## orthorhombic ordered CdTe0.75S0.25 [Pmm2, no. 25], (001) slab, top layer a half layer of Cd, then 2 Te, from the bulk band edges
HSE06 results
electron affinity: 4.06 eV

## double perovskite ReLa2LiO6, (001) slab, top layer La2O2, then 2 O, from the bulk band edges
r2SCAN results
electron affinity: 1.99 eV

## β-Gd2B4O9, (100) slab, top layer O, then a half layer of B, O, Gd, O and 3 O, from the bulk band edges
HSE06 results
electron affinity: 0.07 eV

## hexagonal NH6InP2O6 [P6_3mc, no. 186], (10-10) slab, top layer O, then HP (out of NH2InP), 2 O, 2 H, NHIn (out of NH2InP), O, 2 O, H and H2P2, from the bulk band edges
r2SCAN+rVV10 results
electron affinity: 3.72 eV

## MgTeO4 [P2/c], (010) surface, ending in 2 O over Mg, from the bulk band edges
HSE06 results
electron affinity: 4.88 eV

## tetragonal CuBaSF [P4/nmm, no. 129], (101) slab, top layer S, then CuF, from the bulk band edges
HSE06 results
electron affinity: 1.63 eV

## orthorhombic IrSnCuS4 [Imma, no. 74], (101) slab, top layer a half layer of Sn, then Cu, from the bulk band edges
r2SCAN results
electron affinity: 4.11 eV

## monoclinic VRbP2S7 [C2, no. 5], (001) slab, top layer a half layer of Rb, then S, from the bulk band edges
r2SCAN+rVV10 results
electron affinity: 3.35 eV

## rhombohedral CdS [R3m, no. 160], (01-12) slab, top layer a half layer of Cd, then S and S, from the bulk band edges
HSE06 results
electron affinity: 4.57 eV
lab value: CdS (P63mc): electron affinity = 4.5 eV (approximate value)

## tetragonal ordered InAs0.5P0.5 [I-42d, no. 122], (101) slab, top layer a half layer of As, then In, from the bulk band edges
HSE06 results
electron affinity: 4.02 eV

## tetragonal ErSF [P4/nmm, no. 129], (001) slab, top layer S, then Er, from the bulk band edges
r2SCAN results
remark: 4f levels left out
electron affinity: 5.18 eV

## tetragonal ordered Zr0.75Ti0.25O2 [I-42m, no. 121], (001) slab, top layer 2 O, then 2 Zr, from the bulk band edges
r2SCAN results
electron affinity: 4.08 eV